Simulation summary

Crystal, Method, Remark, "E_f (vs. BH3(g), H2(g)) [eV]"
BH2(ads) on Ru(0001), RPBE//rev-vdW-DF2, the same calculation in rev-vdW-DF2 missed its lab check, -1.78